We ran DFT-PBE on the neutral zinc vacancy (V_Zn) (site 2 of 2) in monoclinic Mg4Zn3O7 [C2/m, No. 12] (supercell of 56 atoms) (remark: doubtful: the moment doesn't fit the electron count, so bands are partly filled on this k-mesh) and found that its net magnetic moment of the simulation cell (spin only) is 0.665 μ_B and its maximum atom-resolved spin moment is 0.111 μ_B.

When monoclinic LiNbO3 [C2/m, No. 12] is calculated with HSE06@PBE, the calculated band-gap energy is 5.55 eV. When LiNbO3 (R3c) is measured, the band gap is 4.0 eV (approximate).

When rhombohedral Cd4Hg4TeS3Se4 [R3m, No. 160] is calculated with PBE+D3 (remark: doubtful: it includes the strain energy of another functional's geometry), the formation energy from the elements is -0.37 eV/atom.

When a (11-20) slab of rhombohedral PbSnSTe [R3m, No. 160] (film thickness 4.4 Å) is calculated with PW91 (remark: doubtful: it includes the strain energy of another functional's geometry), the γ_surf is 0.13 J/m².